Simulation summary

Ni₃Si₄(112̄0) slab [R3̄m, No. 166], d_slab = 3.6 Å
functional: DFT (r2SCAN)
surface energy: 1.66 J/m²

BaPdZn₂(112̄0) slab [R3m, No. 160], d_slab = 6.6 Å
functional: rev-vdW-DF2
remark: doubtful: it includes the strain energy of another functional's geometry
surface energy: 0.76 J/m²